According to PW91, zinc blende GaSb has a Voigt–Reuss–Hill shear modulus of 29.07 GPa, an aggregate Young's modulus Y (VRH) of 72.16 GPa, an elastic stiffness constant C11 of 73.92 GPa, an elastic stiffness constant C12 of 32.76 GPa, an elastic stiffness constant C44 of 36.63 GPa and a Poisson's ratio from the Hill-averaged bulk and shear moduli of 0.241. As measured, it has a shear modulus of 35.4 GPa (zincblende, isotropic polycrystal average), a Young's modulus of 88 GPa (zincblende, isotropic polycrystal average), a C11 of 88.42 GPa (zincblende, 298 K), a C12 of 40.33 GPa (cubic, single crystal, 298 K), a C44 of 43.2 GPa (zinc blende, 300 K) and a Poisson's ratio of 0.3 (sphalerite).